| compound | symmetry | case | theory | remark | result |
|---|---|---|---|---|---|
| Cl on O's site in amorphous In-Ga-Zn oxide (In:Ga:Zn = 2:1:1) | - | at an O site originally bonded to Zn at 1.99 Å, Zn at 2.02 Å, In at 2.15 Å, In at 2.17 Å | HISS | a learned potential made the glass; not checked against measurements; one site in one model | reaction energy Er for occupying the vacant O site from ½Cl2 (charge state going from 0 to +1, electron chemical potential at the CBM, negative if downhill) -2.04 eV; reaction energy Er for occupying the vacant O site from ½Cl2 (charge state going from +2 to +1, electron chemical potential at the CBM, negative if downhill) -3.34 eV |
| monoclinic ZrO2(-111), hydroxylated (4.5 bridging OH per nm²) | - | reaction MoCl5 → MoCl4* + Cl* at a full inhibitor layer of acetylacetone (enol) (bound by Hacac + OH* → C5H7O2* + H2O; 3.0 per nm²), less one molecule per cell,, 1.33 nm² supercell, gas pressure 10 Pa | transition-state theory on rev-vdW-DF2//r²SCAN+rVV10 | not checked against measurements; an unconfirmed saddle; the product can fall back, so it assumes a further step that takes 1 s; the reference layer relaxed to a lower form; with estimated vibrations | log10 of the net rate per site in s⁻¹ at 250 °C, ignoring competing reactions -0.2; log10 of the net rate per site in s⁻¹ at 400 °C, ignoring competing reactions -3.3; log10 of the net rate per site in s⁻¹ at 550 °C, ignoring competing reactions -5.2 |
| amorphous HfO2 with 6.7 OH/nm² | - | reaction O-[C4H12NSi]* + Hf(OtBu)4 → O-Hf(OtBu)3* + [C4H12NSi]OtBu (Hf(OtBu)4 = tetrakis(tert-butoxo)hafnium) at a full inhibitor layer of bis(dimethylamino)dimethylsilane (bound by SiMe2(NMe2)2 + H* → SiC4H12N* + C2H7N; 1.7 per nm²), less one molecule per cell,, 1.19 nm² of surface per supercell | HSE06-D3(BJ)//r²SCAN+rVV10 | not checked against measurements; from a constrained structure, not a true saddle; one patch of a glass that a learned potential made | transition-state energy relative to the separated reactants -0.08 eV |
| gas-phase dipolar dissociation e⁻ + RuCl → Ru⁺ + Cl⁻ + e⁻ | - | - | CCSD(T)//ωB97X-D3(BJ) | not checked against measurements; an atom's spin-orbit lowering may be too small | thermodynamic energy threshold E_thr at 0 K 7.33 eV |
| N at the coincidence interface of Mo(110) with N-terminated WC-type TaN(0001) | - | one solute atom per 1.05 nm², with TaN strained 1.4% and -0.7% to fit a 15:14 surface-cell match at 0.4° rotation | r2SCAN | this method missed its lab check; an idealized interface, with no sites tried inside the TaN; the fracture surfaces are metastable | solute-induced change in the work of separation per solute atom in the Rice-Wang model, solute on the TaN side after fracture (negative = embrittling) 2.52 eV; segregation-induced change in W_sep per unit area (solute staying on the TaN fracture surface) 0.38 J/m^2 |
| 4H-SiC | P63mc | As on Si's site next to a vacancy of Si, in the lowest form on its migration path | DD-r²SCAN | a rival form or path lies close; not checked against measurements | relaxation volume at charge -2, Fermi level at the top of the valence band 5.8 Å³; V_rel (q = -2, EF = CBM) 4.8 Å³ |
| layered hexagonal (held flat) Al0.67Sc0.33N with Ga on 8.33% of the cation sites | - | clamped to the wurtzite phase's (0001) plane at +3% biaxial strain, one quasi-random Al28Sc16Ga4N48 cell | r²SCAN+rVV10 | - | average Bader charge of Al 2.51 e; average Bader charge of Sc 1.87 e; average Bader charge of Ga 1.68 e; average Bader charge of N -2.23 e |
| diamond cubic silicon | #227 | v(Si)–B(Si) center, charge 0, spin 1/2, about Cs symmetry, nucleus: B with 3 Si at 2.03 to 2.04 Å, part of the defect, 4.37 Å from the atom with the most spin | r²SCAN on HSE06 geometries | - | ¹¹B quadrupolar coupling constant CQ 4.03 MHz; N↑ − N↓ in the atom's Voronoi cell 0.006 electrons |
| CrB-type scandium monosilicide | - | grain-boundary-free, perfectly rough surfaces (p = 0), orientationally averaged | r²SCAN + a Boltzmann size-effect model | not checked against measurements; its bulk resistivity comes from a calculation that missed its lab check | electrical resistivity as a 5 nm thin film at 295 K 58.0 uOhm cm; electrical resistivity as a 10 nm thin film at 295 K 43.6 uOhm cm; electrical resistivity as a 20 nm thin film at 295 K 36.0 uOhm cm; electrical resistivity as a 50 nm thin film at 295 K 31.6 uOhm cm |
| the aqueous equilibrium [HfCl3(H2O)5]⁺ + Cl⁻ ⇌ [HfCl4(H2O)2] + 3 H2O | - | - | ωB97M-V/SMD//B3LYP-D4 with 12 explicit outer waters | this method missed its lab check; the method's mean absolute error on like measurements is 1.8 log units | log₁₀ K_bind (25 °C) -0.8; standard Gibbs free energy of reaction at 25 °C 4.4 kJ mol⁻¹ |
| hydroxylated wurtzite ZnO(0001) (5.6 bridging OH/nm²) | - | C atom (in C2H5O3Zn; bonded to 3 H and C) of the adsorbed product of the step O-ZnEt* + O3 → O-Zn(OOOEt)* (earlier: ZnEt2 binds at O-H and loses Et as C2H6), adsorbed at an areal density of 0.92/nm² | r²SCAN ΔSCF on r²SCAN+rVV10 geometries | not checked against measurements; the slab has an unscreened polarization field; the product may have lower forms | core-level C 1s binding-energy shift (relative to C bonded to 3 H and C in gaseous ZnEt2) -1.87 eV; initial-state part of the C 1s shift (relative to C bonded to 3 H and C in gaseous ZnEt2) -0.57 eV; final-state (screening) part of the C 1s shift (relative to C bonded to 3 H and C in gaseous ZnEt2) -1.30 eV |
| gas-phase reaction Pb(NEtMe)4 → Pb(NHMe)(NEtMe)3 + C2H4 | - | - | r²SCAN-D4//PBE0-D3(BJ) | not checked against measurements | one-step enthalpic barrier at 298 K 208.6 kJ mol⁻¹ |
| IrCuAl2 | #67 | DFT-r2SCAN optimised structure, a0 < c0 < b0 | HSE06 + Boltzmann transport with a constant mean free path | the same calculation in r2SCAN missed its lab check; a component's sign depends on the scattering that is assumed; so anisotropic that a polycrystal's value can lie far from the mean | ordinary Hall coefficient R0 at 295 K in a weak field parallel to a (negative for electron-like carriers) 27.1 ×10⁻¹⁰ m³/C; ordinary RH (B ∥ b, B → 0, 295 K) 3.73 ×10⁻¹⁰ m³/C; low-field ordinary Hall coefficient RH at 295 K for B ∥ c -25.7 ×10⁻¹⁰ m³/C; directional mean of the ordinary Hall coefficient for ωcτ ≪ 1 at 295 K (RH < 0 for electrons) 1.71 ×10⁻¹⁰ m³/C |
| reaction Ir(EtCp)(cod)* → Ir(EtCp)* + cod* on Ir(111) | - | cod: 1,5-cyclooctadiene | harmonic transition-state theory on RPBE//rev-vdW-DF2 | DFT didn't follow the whole path; the reactant is unbound in this method, so this means little | log₁₀ of the forward rate constant kf (s⁻¹) at 200 °C -10.9; log₁₀ of the forward rate constant kf (s⁻¹) at 300 °C -6.7; log₁₀ of the forward rate constant kf (s⁻¹) at 400 °C -3.7 |
| SiF2 adsorbed on fluorinated α-Al2O3(0001), with 15.3 bridging F per nm² | - | coverage 0.73 per nm², intact | rev-vdW-DF2//r²SCAN+rVV10 | not checked against measurements | ΔE_ads (negative means binding) -0.18 eV |
| one Pt adatom on freestanding perfect 1H-MoS2 monolayer with the in-plane lattice expanded by 4% biaxially | - | - | rev-vdW-DF2 on r²SCAN+rVV10 geometries | the same calculation in r2SCAN+rVV10 missed its lab check | binding energy at the most stable site, relative to the free atom (positive = bound) 3.36 eV; transition-state energy for penetration relative to the free atom -1.20 eV |
| copper dialuminide (CuAl2) | #140 | Ni diffusing by the vacancy mechanism, substitutional on the Al site, paired with an Al vacancy, chemical potentials limited by the elemental phases or spontaneous vacancy formation, competing compounds neglected | r2SCAN | this method missed its lab check; diffusion in real samples may be far faster | Q with thermal equilibrium vacancies (Cu-rich limit) 1.80 eV; Q with thermal equilibrium vacancies (Al-rich limit) 2.04 eV |
| IGZO (InGaZnO4) | #10 | v(In)–Ga(Zn) center, Ga and Zn ordered in rows, charge -1, spin 1/2, on the In site with 6 O at a mean 2.19 Å, about Cs symmetry, nucleus: Ga with 5 O at 1.87 to 2.17 Å, 3.7 Å from the atom with the most spin, mean of 2 alike | DD-PBE0 on HSE06 geometries | the isotropic part lacks core polarization | gallium-69 contact hyperfine constant -2.85 MHz; dipolar hyperfine coupling T(⁶⁹Ga) (A∥ = A_iso + 2T) 0.38 MHz |
| Cu + Cd system (two neutral atoms in free space) | - | lowest electronic state found, classical scattering, repulsive part of the potential, vs. center-of-mass energy | scalar-relativistic r²SCAN | not checked against measurements | diffusion cross-section Q⁽¹⁾ at E = 100 eV 4.35 Å²; diffusion cross-section Q⁽¹⁾ at E = 300 eV 2.74 Å²; diffusion cross-section Q⁽¹⁾ at E = 1000 eV 1.48 Å²; diffusion cross-section Q⁽¹⁾ at E = 3000 eV 0.796 Å² |
| amorphous Ga2O3 | - | O atom (bonded to 3 Ga; 2.47 Å from the defect) at an O vacancy holding one H (charge +1; as H on metal; the missing O was bonded to 3 Ga; nearest metals Ga at 1.7 Å, Ga at 1.8 Å, Ga at 2.4 Å, Ga at 3.0 Å and Ga at 3.1 Å) | r2SCAN | not checked against measurements; a learned potential made the glass; includes a lasting rearrangement of the glass; without the cell's charged background, about 0.2 eV higher per unit of positive charge; with the core hole its sign may differ | initial-state contribution to the O 1s binding energy shift from the average over O atoms in the defect-free film 0.29 eV; change in the atom's initial-state O 1s binding energy on introducing the defect 0.10 eV |
| gaseous Mg(thd)2 | - | name: bis(2,2,6,6-tetramethyl-3,5-heptanedionato)magnesium | B2GP-PLYP-D3(BJ)//ωB97X-D3(BJ) | not checked against measurements | ionisation energy (vertical) 8.25 eV; first adiabatic ionization energy 7.74 eV; adiabatic EA 0.08 eV; anion vertical detachment energy 0.35 eV |
| amorphous In-Ga-Zn oxide (In:Ga:Zn = 1:1:2) | - | Ga atom (bonded to 4 O; 3.45 Å from the defect) at interstitial H (charge -1; as a hydroxyl; nearest metals Zn at 2.5 Å, Zn at 2.6 Å, Ga at 2.9 Å, In at 3.4 Å and Ga at 3.5 Å) | LAK on r²SCAN geometries | such values missed their lab check; a learned potential made the glass; metals trap two of the electrons, and in HSE06 such forms are almost never as stable as charge +1 | C_Q (e²qQ/h) of ⁷¹Ga 9.5 MHz |
| beta-silicon nitride | - | v(N)–P(Si) center, charge -1, spin 1/2, on the N site with 3 Si at a mean 1.74 Å, about C1 symmetry, nucleus: Si with 3 N at 1.78 to 1.83 Å, 2.82 Å from the atom with the most spin | DD-PBE0 on HSE06 geometries | this charge is never the stable one | N↑ − N↓ in the atom's Voronoi cell 0.198 electrons |
| tungsten (W) | #229 | freestanding 0.9 nm (110) film, 4 monolayers | PBEsol + non-self-consistent spin-orbit coupling on rescaled r²SCAN geometries | - | density of states at the Fermi level 0.696 states/(eV atom) |